Simulation summary

* interstitial Li in amorphous Ti$_{42}$C$_{17}$N$_{41}$, relaxation started from the biggest holes in the network, averaged over sites: PBEsol on r2SCAN geometries (remark: not checked against measurements; a learned potential made the glass) solution energy referenced to bulk Li -1.26 eV
* interstitial Be in amorphous WN, relaxation started from the biggest holes in the network, averaged over sites: PBEsol on r2SCAN geometries (remark: not checked against measurements; a learned potential made the glass; the glass settled further at some sites) solution energy referenced to bulk Be -0.92 eV
* dititanium nitride (#136), copper-on-nitrogen substitution, chemical potentials bounded by the elemental phases or spontaneous vacancy formation, competing compounds not considered: optB86b-vdW on r2SCAN geometries (remark: not checked against measurements) heat of solution of bulk copper at the Ti-rich limit 2.93 eV, heat of solution of bulk copper at the N-rich limit 7.28 eV
* hydrogenated amorphous silicon carbonitride (SiCN:H) with 39% H (modelled as Si36N22C28H54), one Ar atom, at one cell's lowest site, centred 2.74 Å from the nearest atom of the undisturbed glass, closest contact Ar to H 2.75 Å: r2SCAN+rVV10 (remark: not checked against measurements; the glass is a bond-switching model) incorporation energy E$_{inc}$ (free-gas reference, negative means bound) -0.24 eV, change in zero-point energy on dissolution 0.01 eV
* nickel monosilicide (#62), hydrogen trapped by the nickel vacancy, H neighboring 1 Ni and 1 Si, vacancy creation included, reference states: H$_2$(g) for added H, elemental nickel for removed Ni: RPBE on rescaled r2SCAN geometries (remark: not checked against measurements) solution energy E$_{sol}$ excluding zero-point energy 2.71 eV, energy of solution corrected for zero-point vibrations using r2SCAN frequencies 2.76 eV
* hafnium nitride (#225), oxygen trapped by the hafnium vacancy, O neighboring 3 Hf and 4 N, vacancy creation included, reference states: O$_2$(g) for added O, elemental hafnium for removed Hf: PBEsol on rescaled r2SCAN geometries (remark: not checked against measurements; a site further from the vacancy may bind it more) solution energy E$_{sol}$ excluding zero-point energy 1.68 eV, energy of solution corrected for zero-point vibrations using r2SCAN frequencies 1.74 eV
* WSi2 (I4/mmm), Ta on Si's site, rich limits set by the pure elements or spontaneous vacancies, ignoring other compounds: RPBE on r2SCAN geometries (remark: not checked against measurements; may not be converged with the cell's size) heat of solution of bulk tantalum at the W-rich limit 2.01 eV, heat of solution of bulk tantalum at the Si-rich limit 2.46 eV
* tungsten carbide (#187), nickel interstitial: optB86b-vdW on r2SCAN geometries (remark: not checked against measurements) solution energy of Ni relative to bulk Ni 5.44 eV
* interstitial B in amorphous WN, relaxation started from the biggest holes in the network, averaged over sites: PBEsol on r2SCAN geometries (remark: not checked against measurements; a learned potential made the glass; the glass settled further at some sites) solution energy referenced to bulk B 0.02 eV
* ruthenium (#194), N–vacancy complex, N neighboring 3 Ru, incl. vacancy formation, μ_N from NH$_3$ with H$_2$ as product: PBEsol on rescaled r2SCAN geometries (remark: not checked against measurements) solution energy E$_{sol}$ excluding zero-point energy 4.57 eV, energy of solution corrected for zero-point vibrations using r2SCAN frequencies 4.15 eV
* HfC (Fm-3m), interstitial H, most stable site, H next to 1 C, H taken from H2 gas: r²SCAN (remark: not checked against measurements) solution energy E$_{sol}$ excluding zero-point energy 0.80 eV, heat of solution with zero-point correction 0.98 eV
* RuAl (Pm-3m), Ta on Ru's site: r²SCAN (remark: not checked against measurements) defect formation energy of dissolved Ta, chemical potentials fixed by bulk Ta and bulk Ru 0.52 eV
* cobalt disilicide (#225), titanium-on-silicon substitution, chemical potentials bounded by the elemental phases or spontaneous vacancy formation, competing compounds not considered: PBEsol on r2SCAN geometries (remark: not checked against measurements) heat of solution of bulk titanium at the Co-rich limit -0.84 eV, heat of solution of bulk titanium at the Si-rich limit 0.03 eV
* interstitial Sb in porous organosilicate glass (SiCOH) (methyl:Si ratio 2:3), q = +1, E$_F$ = E$_g$/2 above the VBM, average of the lowest-energy sites of all cells: r²SCAN (remark: not checked against measurements; the glass is a bond-switching model) solution energy referenced to bulk Sb 2.91 eV, E$_{sol}$ (ref. free Sb atom) 0.37 eV
* amorphous SiO2, one NH3 molecule, at one cell's lowest site, centred 2.48 Å from the nearest atom of the undisturbed glass, closest contact N to Si 2.03 Å: rev-vdW-DF2 on r2SCAN+rVV10 geometries (remark: not checked against measurements; a learned potential made the glass) incorporation energy E$_{inc}$ (free-gas reference, negative means bound) -0.74 eV
* TiSi2 (Fddd), interstitial Ga: optB86b-vdW on r2SCAN geometries (remark: not checked against measurements; it pushes an atom of Si off its site) solution energy of Ga relative to bulk Ga 2.72 eV